{"compound": "Zn10Be3Te13", "space_group": "R3", "method": "HSE06", "calculated band gap [eV]": 2.74}